First-principles data

Within PBE+D3(BJ), a sheet of Ti2N2ClBr [Pmm2] (3 layers) is found to have a mean distance to the nearest neighbour of 2.174 Å, a height between the outermost atoms of 21.39 Å and a mean spacing of the layers of 8.024 Å.

a bcc Ta(110) slab (thickness t = 11.7 Å) was studied in MACE-MPA-0 (machine-learned potential), where its surface energy equals 2.21 J/m². Experiment gives Ta (Im-3m) a mean surface energy of 2.5 J/m² (solid-vapor, at the melting point).

The (11-20) surface of GaAl2N3 (gallium aluminum nitride) [P3m1] (thickness t = 9.4 Å) was studied in PBE+D3 (remark: doubtful: it includes the strain energy of another functional's geometry), where its surface energy equals 2.41 J/m².

intermetallic CoNiCu [P3m1] was studied in PET-OMat-S (machine-learned potential), where its shear modulus (Hill average) equals 75.50 GPa, its Young's modulus (Hill average) equals 198.3 GPa, its elastic constant C11 equals 311.6 GPa, its elastic constant C12 equals 129.0 GPa, its elastic constant C13 equals 98.56 GPa and its elastic constant C33 equals 319.5 GPa.